DFT-r2SCAN gives the (10-11) facet of InCu<sub>3</sub>O<sub>6</sub> (R-3, no. 148) a workfunction of 5.4 eV.
r²SCAN+rVV10 gives the (001) facet of stannite CZGeSe (I-42m, no. 121) a γ<sub>surf</sub> of 0.5 J/m2.
revTPSS gives Sr2LaPt (P4/nmm) a mass per unit volume of 5.24 g/cc and a D(E<sub>F</sub>) of 0.63 per eV per atom.
r²SCAN+rVV10 gives PbNb12Se16 (P-1) a bulk modulus B of 90 GPa.
r²SCAN+U+rVV10 gives the (011) facet of beta-copper divanadate (C2/c, no. 15) an ionization potential of 8.2 eV.
r²SCAN+rVV10 predicts that CsSb2F7 (C2/c) has a mass per unit volume of 4.88 g/cc, a signed distance to the hull of all other phases (positive above) of -10 meV atom⁻¹ and an energy of cohesion of 3.96 eV atom⁻¹.
G0W0@r²SCAN (with r²SCAN's spin-orbit coupling added) predicts that Sc<sub>2</sub>K<sub>2</sub>B<sub>2</sub>TeO<sub>10</sub> (P2<sub>1</sub>/c, no. 14) has a calculated minimum direct band gap (G0W0+SOC) of 6.10 eV and a calculated offset of the smallest direct gap above the band gap in G0W0 with SOC of 0.09 eV.
DFT-r2SCAN gives Ta24NbW7 (Fmmm) a mean atomic volume of 18 Å3/atom.
vdW-DF-cx predicts that Tb₂PbO (P4/nmm) has a mass per unit volume of 10.17 g/cc, a signed distance to the hull of all other phases (positive above) of -9 meV atom⁻¹ and a D(E<sub>F</sub>) of 0.24 per eV per atom.
DFT-r2SCAN gives BiInPd<sub>6</sub> (P4/mmm, no. 123) a mass per unit volume of 12.04 g/cc, a signed distance to the hull of all other phases (positive above) of -12 meV atom⁻¹, an energy of cohesion of 4.04 eV atom⁻¹ and a D(E<sub>F</sub>) of 0.16 per eV per atom.
DFT-r2SCAN gives Nb<sub>5</sub>ZrBa<sub>3</sub>O<sub>12</sub> (P4/nmm, no. 129) a bulk modulus B of 185 GPa.
DFT-HSE06 gives Sn<sub>2</sub>Si<sub>2</sub>O<sub>7</sub> (P-1, no. 2) a calculated minimum vertical gap between the valence and conduction bands of 4.07 eV.
DFT-r2SCAN predicts that ZnCdTe<sub>2</sub> (I-42d, no. 122) has a mass per unit volume of 5.67 g/cc, a signed distance to the hull of all other phases (positive above) of 5 meV atom⁻¹ and an energy of cohesion of 2.33 eV atom⁻¹.
DFT-r2SCAN gives BaGe(AsO4)2 (C2/m) a clamped-ion permittivity ε<sub>∞</sub> computed with the r2SCAN functional of 3.11.
DFT-HSE06 gives Sc<sub>2</sub>TeSe<sub>2</sub> (Fddd, no. 70) a heat of formation of -1.8 eV atom⁻¹.
DFT-HSE06 predicts that PbBi<sub>16</sub>O<sub>40</sub>S<sub>7</sub> (P1, no. 1) has a mean atomic volume of 15 Å3/atom.
DFT-r2SCAN gives Cu<sub>6</sub>YO<sub>8</sub>I (Fm-3m, no. 225) (remark: the magnetic order is undecided) a net magnetization of 0.2 μB per atom.
DFT-r2SCAN gives the (121) facet of In<sub>3</sub>Au<sub>3</sub>Ba (Pmmn, no. 59) a workfunction of 3.6 eV.
DFT-r2SCAN gives L21 AlTiFe<sub>2</sub> a site magnetic moment (max.) of 1.88 Bohr magnetons, a saturation magnetization of 0.27 T, a Fermi-level spin polarization magnitude of 67 % and a magnetic energy difference ΔE = E<sub>other</sub> − E<sub>FM</sub> (lowest-energy other order) of 64 meV per magnetic atom. When AlTiFe2 (phase not stated) is measured, the saturation moment per atom is 0.0275 μB (4.2 K).
DFT-r2SCAN predicts that Mg3Ag6Zn (P4mm) has a calculated E<sub>g</sub> of 0.0 eV.
DFT-r2SCAN predicts that the (101) facet of GaFe<sub>8</sub> (I4/mmm, no. 139) has a γ<sub>surf</sub> of 2.3 J/m2.
r²SCANh predicts that Hg3CdTe4 (P-43m) has a net magnetization of 0.0 μB per atom.
DFT-r2SCAN gives GaCoMn (I4mm, no. 107) a bulk modulus B of 157 GPa.
DFT-r2SCAN predicts that the (114) facet of Cu<sub>7</sub>NaP<sub>8</sub>N<sub>16</sub> (I-4, no. 82) (remark: may be polar) has a γ<sub>surf</sub> of 1.6 J/m2.